Within HSE06, Ni2PdF6 (P42/mnm) is found to have a mean altermagnetic spin-splitting energy calculated with the HSE06 hybrid functional of 0.031 eV.
Within r²SCAN+U, LaNiInRuO6 (Pc) is found to have a ρ of 7.23 g/cm³ and a signed distance to the hull of all other phases (positive above) of 64 meV per atom.
Ge2WN4 (P63/mmc) was studied in r²SCAN, where its computed energy band gap equals 1.19 eV.
Ni2Sc2Te5 (nickel scandium telluride) (P4/mmm) was studied in r²SCAN+rVV10, where its ρ equals 6.62 g/cm³, its signed distance to the hull of all other phases (positive above) equals 258 meV per atom, its cohesive energy equals 4.05 eV/atom and its DOS at the Fermi level equals 0.33 per eV per atom.
Rb3Y2(AsO4)3 (C2) was studied in r²SCAN, where its ρ equals 4.52 g/cm³, its signed distance to the hull of all other phases (positive above) equals 23 meV per atom and its cohesive energy equals 4.97 eV/atom.
Within r²SCAN, VWN3 (C2/c) (remark: the magnetic order is undecided) is found to have a net magnetization of 0.08 μ_B/atom.
W3Re2B4C3 (R3m) was studied in r²SCAN, where its E_form equals -0.24 eV/atom.
CoFe3V2O10 (P1) was studied in r²SCAN+U (remark: not an altermagnet), where its spin polarisation of the current along its most favourable direction equals 0.00 %, its maximum altermagnetic spin splitting equals 0.00 eV and its average AM spin splitting equals 0.000 eV.
Within r²SCAN+U, ZnMo2O5 (P3m1) is found to have a ρ of 6.35 g/cm³ and a signed distance to the hull of all other phases (positive above) of 110 meV per atom.
Within r²SCAN+U, Cs4Mn3(AsF6)F9 (P4/nmm) is found to have a compression modulus of 22 GPa.
delafossite copper aluminum oxide (R-3m) was studied in r²SCAN+U, where its E_form equals -2.38 eV/atom.
V3PdSb4 (Cmcm) was studied in r²SCAN, where its atomic volume equals 20.9 A^3/atom.
Within r²SCAN, LaMn3AlN4 (I41/a) is found to have a net magnetization of 0.00 μ_B/atom.
Within r²SCAN+U+rVV10, AgMnSbO4F2 (P-1) is found to have an atomic volume of 11.5 A^3/atom.
LaPtSb (F-43m) was studied in the relaxation of a second structure type (r²SCAN), where its DFT bandgap change ΔE_g on going to the ZrBeSi-type phase equals -0.31 eV and its ΔV/V for the transformation to the ZrBeSi structure type equals -4.2 %.
TiCo5Bi (P3) was studied in the learned potential PET-OMATPES, at its own relaxed structure and not DFT's, where its V_0 (MLIP-relaxed structure) equals 13.95 A^3/atom, its MLIP formation energy (MLIP-relaxed structures) equals -0.056 eV/atom and its ΔE_MLIP vs. competing phases (all phases MLIP-relaxed) equals 65 meV per atom.